Calculated properties

When Ba3BN3 (P4/mmm) is calculated with r2SCAN meta-GGA, the formation energy is -1.01 eV/atom. We ran HSE06 hybrid DFT on CdZrPbO5 (P-1) and found that its calculated smallest direct gap is 2.806 eV. When Li7O2I3 (I4/mmm) (on the lattice of Li7O2Br3) is calculated with DFT (PBEsol), the mean distance to the nearest neighbour is 2.118 Å and the mean distance from the I site to its first shell of neighbours is 2.808 Å. We ran HSE06 hybrid DFT on PbHg2ZnS4 (I-42m) (constrained to the CdHg2ZnS4 lattice) and found that its mean distance to the nearest neighbour is 2.406 Å and its mean distance from the Pb site to its 4 nearest neighbours is 2.754 Å. When ordered Ga0.8Al0.2P0.6As0.4 (R3m) is calculated with GFN1-xTB (tight binding), the lowest optical phonon at the zone centre (negative if imaginary) is 40.20 cm⁻¹. We ran MS-PBEl on HfGeTe (P4/nmm) and found that its density of states within about 0.2 eV of the Fermi level is 0.192 states/eV per atom. When HgCN2 (I-42d) is calculated with DFT (PBEsol), the elastic constant C33 is 162.9 GPa, the elastic constant C44 is 8.12 GPa and the Poisson's ratio (Hill average) is 0.348. When ordered Sc0.25In0.25Ga0.5N (R-3m) ((0001) plane strained biaxially by -2.4%) is calculated with r2SCAN meta-GGA, the volume is 10.3 Å³/atom. When ordered Ba0.5Ca0.5ZnSi (P-3m1) (constrained to the BaCaZn2Ge2 lattice) is calculated with PET-OMAD-S (machine-learned potential) (remark: without LO-TO splitting), the highest zone-center phonon frequency is 275 cm-1. We ran HSE06 hybrid DFT on L12 Pt3Ti and found that its lowest optical phonon at the zone centre (negative if imaginary) is 101.8 cm⁻¹. We ran PET-OMat-S (machine-learned potential) on Ca2Ni4B4ON (Cmmm) and found that its volume is 10.5 Å³/atom. We ran HSEsol on Zr4CN2 (I-4m2) and found that its volume is 13.8 Å³/atom.